{"formula": "clean (0001) surface of ruthenium", "case": "(cyclopentadienyl)trimethoxohafnium adsorbed on a full inhibitor layer of aniline (bound by aniline → C6H6N* + ½ H2; 1.9 per nm²), simulation cell cross-section 1.57 nm²", "xc": "transition-state theory on r2SCAN+rVV10", "remark": "not checked against measurements; with estimated vibrations", "Arrhenius activation energy of molecular desorption (250 °C) [eV]": 1.27, "log10 of the prefactor of molecular desorption in s⁻¹ (250 °C)": 23.1, "log10 of the rate constant of molecular desorption in s⁻¹ (150 °C)": 7.9, "log10 of the rate constant of molecular desorption in s⁻¹ (250 °C)": 10.9, "log10 of the rate constant of molecular desorption in s⁻¹ (350 °C)": 12.8}
{"formula": "amorphous Si3N4 with 4.3 NH2 and 4.3 NH per nm²", "case": "bis(ethylcyclopentadienyl)ruthenium adsorbed on a full inhibitor layer of 2,2,6,6-tetramethyl-3,5-heptanedione (enol) (bound by Hthd + NH2* → C11H19O2* + NH3; 1.7 per nm²), 1.16 nm² cell", "xc": "transition-state theory on HSE06-D3(BJ)//r2SCAN+rVV10", "remark": "not checked against measurements; one patch of a glass that a learned potential made; the slab has a lower form; with estimated vibrations", "Arrhenius activation energy of molecular desorption (250 °C) [eV]": 0.69, "log10 of the rate constant of molecular desorption in s⁻¹ (150 °C)": 10.0, "log10 of the rate constant of molecular desorption in s⁻¹ (250 °C)": 11.6, "log10 of the rate constant of molecular desorption in s⁻¹ (350 °C)": 12.6}
{"formula": "clean (111) surface of copper", "case": "HfCl4 adsorbed on a full inhibitor layer of pyrrole (bound by pyrrole → C4H4N* + ½ H2; 4.0 per nm²), simulation cell cross-section 1.48 nm²", "xc": "transition-state theory on optB88-vdW//r2SCAN+rVV10", "remark": "not checked against measurements; the inhibitors move aside, over an unknown barrier; with estimated vibrations", "Arrhenius activation energy of molecular desorption (250 °C) [eV]": 1.06, "log10 of the rate constant of molecular desorption in s⁻¹ (150 °C)": 4.2, "log10 of the rate constant of molecular desorption in s⁻¹ (250 °C)": 6.6, "log10 of the rate constant of molecular desorption in s⁻¹ (350 °C)": 8.3}
{"formula": "a-SiO2 with a surface OH coverage of 4.1 per nm²", "case": "HfCl4 adsorbed on a full inhibitor layer of bis(dimethylamino)dimethylsilane (bound by SiMe2(NMe2)2 + H* → SiC4H12N* + C2H7N; 2.1 per nm²), less one molecule per cell,, simulation cell cross-section 1.45 nm²", "xc": "transition-state theory on r2SCAN+rVV10", "remark": "not checked against measurements; one patch of a glass that a learned potential made; the reference layer relaxed to a lower form; the slab has a lower form; with estimated vibrations", "Arrhenius activation energy of molecular desorption (250 °C) [eV]": 1.17, "log10 of the prefactor of molecular desorption in s⁻¹ (250 °C)": 18.0, "log10 of the rate constant of molecular desorption in s⁻¹ (150 °C)": 4.1, "log10 of the rate constant of molecular desorption in s⁻¹ (250 °C)": 6.8, "log10 of the rate constant of molecular desorption in s⁻¹ (350 °C)": 8.5}
{"formula": "clean (110) surface of molybdenum", "case": "MoCl5 adsorbed on a full inhibitor layer of ethanethiol (bound by EtSH → C2H5S* + ½ H2; 5.9 per nm²), simulation cell cross-section 1.54 nm²", "xc": "transition-state theory on rev-vdW-DF2//r2SCAN+rVV10", "remark": "not checked against measurements; each molecule is taken to wait as the bound ion; the adsorbed precursor is ionized, so this holds only at about one per cell; with estimated vibrations", "Arrhenius activation energy of molecular desorption (400 °C) [eV]": 1.94, "log10 of the rate constant of molecular desorption in s⁻¹ (250 °C)": -1.9, "log10 of the rate constant of molecular desorption in s⁻¹ (400 °C)": 2.3, "log10 of the rate constant of molecular desorption in s⁻¹ (550 °C)": 4.9}
{"formula": "amorphous TiO2 with 4.1 OH per nm²", "case": "tetrakis(dimethylamido)titanium adsorbed on a full inhibitor layer of bis(dimethylamino)dimethylsilane (bound by SiMe2(NMe2)2 + H* → SiC4H12N* + C2H7N; 2.0 per nm²), 1.46 nm² cell", "xc": "transition-state theory on optB88-vdW//r2SCAN+rVV10", "remark": "not checked against measurements; one patch of a glass that a learned potential made; with estimated vibrations", "Arrhenius activation energy of molecular desorption (250 °C) [eV]": 1.04, "log10 of the rate constant of molecular desorption in s⁻¹ (150 °C)": 6.4, "log10 of the rate constant of molecular desorption in s⁻¹ (250 °C)": 8.8, "log10 of the rate constant of molecular desorption in s⁻¹ (350 °C)": 10.4}
{"formula": "amorphous HfO2 with 6.7 OH per nm²", "case": "(cyclopentadienyl)tris(dimethylamido)hafnium adsorbed on a full inhibitor layer of pyrrole (bound by pyrrole + OH* → C4H4N* + H2O; 3.3 per nm²), less one molecule per cell,, 1.19 nm² cell", "xc": "transition-state theory on r2SCAN+rVV10", "remark": "not checked against measurements; one patch of a glass that a learned potential made; with estimated vibrations", "Arrhenius activation energy of molecular desorption (250 °C) [eV]": 1.27, "log10 of the prefactor of molecular desorption in s⁻¹ (250 °C)": 19.1, "log10 of the rate constant of molecular desorption in s⁻¹ (150 °C)": 3.9, "log10 of the rate constant of molecular desorption in s⁻¹ (250 °C)": 6.9, "log10 of the rate constant of molecular desorption in s⁻¹ (350 °C)": 8.8}
{"formula": "TiN(111) + 1 ML O (next-layer N sites) + 1/3 ML H (on O)", "case": "HfCl4 adsorbed, simulation cell cross-section 0.93 nm²", "xc": "transition-state theory on r2SCAN+rVV10", "remark": "not checked against measurements; includes a surface proton's move", "Arrhenius activation energy of molecular desorption (250 °C) [eV]": 1.32, "log10 of the prefactor of molecular desorption in s⁻¹ (250 °C)": 18.1, "log10 of the rate constant of molecular desorption in s⁻¹ (150 °C)": 2.4, "log10 of the rate constant of molecular desorption in s⁻¹ (250 °C)": 5.4, "log10 of the rate constant of molecular desorption in s⁻¹ (350 °C)": 7.4, "log10 of the rate constant of molecular desorption in s⁻¹ (450 °C)": 8.9}
{"formula": "clean (110) surface of tungsten", "case": "dicarbonyl(methylcyclopentadienyl)(nitrosyl)molybdenum adsorbed on a full inhibitor layer of bis(dimethylamino)dimethylsilane (bound by SiMe2(NMe2)2 → SiC4H12N* + C2H6N*; 1.3 per nm²), less one molecule per cell,, simulation cell cross-section 1.48 nm²", "xc": "transition-state theory on optB88-vdW//r2SCAN+rVV10", "remark": "not checked against measurements; with estimated vibrations", "Arrhenius activation energy of molecular desorption (250 °C) [eV]": 4.17, "log10 of the rate constant of molecular desorption in s⁻¹ (150 °C)": -27.6, "log10 of the rate constant of molecular desorption in s⁻¹ (250 °C)": -18.1, "log10 of the rate constant of molecular desorption in s⁻¹ (350 °C)": -11.7}
{"formula": "a-Al2O3 with a surface OH coverage of 7.2 per nm²", "case": "MoO2Cl2 adsorbed on a full inhibitor layer of methanesulfonic acid (bound by MeSO3H + OH* → CH3SO3* + H2O; 3.6 per nm²), less one molecule per cell,, simulation cell cross-section 1.11 nm²", "xc": "transition-state theory on ωB97M-V//r2SCAN+rVV10", "remark": "not checked against measurements; one patch of a glass that a learned potential made; the slab has a lower form; with estimated vibrations", "Arrhenius activation energy of molecular desorption (400 °C) [eV]": 1.22, "log10 of the rate constant of molecular desorption in s⁻¹ (250 °C)": 5.8, "log10 of the rate constant of molecular desorption in s⁻¹ (400 °C)": 8.4, "log10 of the rate constant of molecular desorption in s⁻¹ (550 °C)": 10.1}